DFT results

At the PET-OMAD-S (machine-learned potential) level, Li2HgSiSeTe3 (space group #1) shows a bulk modulus B of 17 GPa.
At the DFT-HSE06 level, alpha-cristobalite GeO2 (space group P41212) shows a calculated lowest direct bandgap of 5.330 eV and a hole effective mass (harmonic mean over directions) of 2.662 m_0. Experiment gives GeO2 (rutile, P42/mnm) a band gap of 4.68 eV.
According to DFT-PBEsol, Ba2TiNbO6 (space group #123) has a N(E) within ~0.2 eV of E_F of 0.204 states/eV per atom.
At the DFT-r2SCAN level, NbTe (niobium monotelluride) (space group #194) shows a bulk modulus B of 123 GPa.